Simulation summary

TiRuIrAl (space group P4mm), +2% uniaxial strain along [110], other dimensions held
functional: PET-OMat-S (machine-learned potential)
strain energy: 6.353 meV/atom
uniaxial tensile stress (negative in compression): 6.988 GPa

antifluorite beryllium carbide, +2.4% biaxial strain in the (110) plane, other dimensions held
functional: PBEsol
strain energy: 12.70 meV/atom
mean in-plane stress σ_∥ (positive = tensile): 12.05 GPa

monoclinic Se5Te (space group C2), +1.5% biaxial strain in the (010) plane
functional: PBE+D3(BJ)
strain energy: 2.454 meV/atom
mean in-plane stress σ_∥ (positive = tensile): 1.047 GPa

SnZrS4, nanosheet, +2% uniaxial strain in its plane, at right angles to a shortest lattice vector, other dimensions held
functional: PBE
strain energy: 2.576 meV/atom
uniaxial stress (tension positive): 1.071 N/m

monoclinic ordered Cs0.5Rb0.5I4 (space group Pc), +2% biaxial strain in the (001) plane, other dimensions held
functional: PET-MAD-S 1.6 (machine-learned potential)
strain energy: 2.173 meV/atom
mean in-plane stress σ_∥ (positive = tensile): 0.335 GPa

hexagonal Ca4RbAsO3 (space group P-6m2), +1.6% uniaxial strain along [0001], other dimensions held
functional: r²SCAN
strain energy: 0.914 meV/atom
uniaxial tensile stress (negative in compression): 0.777 GPa

wurtzite InN (space group P63mc), -3% biaxial strain in the (10-10) plane
functional: r²SCAN
strain energy: 20.61 meV/atom
mean in-plane stress σ_∥ (positive = tensile): -6.879 GPa

IrSb3 (space group Im-3), +1.6% uniaxial strain along [111]
functional: r²SCAN
strain energy: 3.127 meV/atom
uniaxial tensile stress (negative in compression): 2.465 GPa

orthorhombic ordered W0.25Mo0.75Te2 (space group Imm2), -1.5% uniaxial strain along [100]
functional: rev-vdW-DF2
strain energy: 2.271 meV/atom
uniaxial tensile stress (negative in compression): -1.910 GPa

orthorhombic ordered In0.4Al0.6P (space group Imm2), +2% biaxial strain in the (100) plane, other dimensions held
functional: PBEsol
strain energy: 10.02 meV/atom
mean in-plane stress σ_∥ (positive = tensile): 3.459 GPa

hexagonal MgNaP (space group P63mc), +2.25% biaxial strain in the (0001) plane, other dimensions held
functional: LDA
strain energy: 8.921 meV/atom
mean in-plane stress σ_∥ (positive = tensile): 2.757 GPa

orthorhombic ordered Hf0.5Zr0.5O2 (space group Cmmm), +2% uniaxial strain along [100]
functional: PBEsol
strain energy: 5.620 meV/atom
uniaxial tensile stress (negative in compression): 7.418 GPa

titania-II, -1.5% uniaxial strain along [001]
functional: SevenNet-l3i5+D3(BJ) (machine-learned potential)
strain energy: 1.631 meV/atom
uniaxial tensile stress (negative in compression): -3.346 GPa

trigonal ordered Sn0.2Si0.8C (space group P3m1), +0.5% biaxial strain in the (11-20) plane
functional: MACE-MPA-0+D3(BJ) (machine-learned potential)
strain energy: 0.792 meV/atom
mean in-plane stress σ_∥ (positive = tensile): 2.203 GPa

triclinic PbCuF6 (space group P-1), +0.75% shear strain between [001] and [100]
functional: MACE-MPA-0+D3(BJ) (machine-learned potential)
strain energy: 0.111 meV/atom
σ_shear: 0.323 GPa

tetragonal PbTiO3 (space group P4mm), +1.6% uniaxial strain along [110]
functional: PBE
remark: doubtful: it relaxed to a cell whose proportions differ from the given one's by over 8%
strain energy: 1.794 meV/atom
uniaxial tensile stress (negative in compression): 2.543 GPa

monoclinic ordered Si0.5Ge0.2Sn0.3 (space group Cm), +2% biaxial strain in the (001) plane
functional: PBEsol
strain energy: 6.977 meV/atom
mean in-plane stress σ_∥ (positive = tensile): 2.317 GPa

hexagonal Ru2Ta4C3N3 (space group P-62m), +3% biaxial strain in the (10-10) plane
functional: PBE
strain energy: 37.26 meV/atom
mean in-plane stress σ_∥ (positive = tensile): 17.33 GPa

w-boron nitride (space group P63mc), -0.75% biaxial strain in the (0001) plane
functional: PBE
strain energy: 2.233 meV/atom
mean in-plane stress σ_∥ (positive = tensile): -8.094 GPa

trigonal V2NbTiN4 (space group P3m1), -3% biaxial strain in the (0001) plane
functional: PET-OMat-S (machine-learned potential)
strain energy: 36.06 meV/atom
mean in-plane stress σ_∥ (positive = tensile): -18.34 GPa

BaSrHf2O6 (space group P4/mmm), +1.5% biaxial strain in the (001) plane
functional: PET-OMat-S (machine-learned potential)
strain energy: 7.034 meV/atom
mean in-plane stress σ_∥ (positive = tensile): 5.014 GPa

HfSiO4 (space group Fmmm), -2.4% uniaxial strain along [010], other dimensions held
functional: MACE-MPA-0 (machine-learned potential)
strain energy: 4.948 meV/atom
uniaxial tensile stress (negative in compression): -2.730 GPa

monoclinic BiSb5Te9 (space group Cm), +1.2% biaxial strain in the (001) plane
functional: PBE+D3(BJ)
strain energy: 1.916 meV/atom
mean in-plane stress σ_∥ (positive = tensile): 0.797 GPa

trigonal ordered Sb2Se0.75Te0.25 (space group P3m1), -1.2% biaxial strain in the (0001) plane
functional: PBEsol
strain energy: 1.683 meV/atom
mean in-plane stress σ_∥ (positive = tensile): -0.893 GPa